Calculated properties

| compound | space group | case | theory | mean atomic volume [Å3/atom] |
|---|---|---|---|---|
| Cs2 F5 K1 O1 Sn1 | I4mm, No. 107 | uniaxial strain ε = -1.6% along [110] | CHGNet 0.3.0+D3(BJ) (machine-learned potential) | 20 |